Computed values

Calculations on a surface W atom (bonded to 10 W, and to Cl of the adsorbate; level with the adsorbate-free surface's top heavy atom; one of 9 alike) beside reacted MoCl5 (split into Cl2Mo (on W) and 3 × Cl (on W)) on clean W(110) (0.88 nm⁻² coverage) with r2SCAN ΔSCF on r2SCAN+rVV10 geometries (remark: its lab check passed, but had no case like this; other products may be lower) yield a core-level W 4f7/2 binding energy (from the Fermi level, calibrated to one measured line) of 31.17 eV, a core-level W 4f7/2 binding-energy shift (relative to the substrate's own line) of -0.22 eV, an initial-state part of the W 4f7/2 shift (relative to the substrate's own line) of -0.02 eV and a final-state (screening) part of the W 4f7/2 shift (relative to the substrate's own line) of -0.20 eV.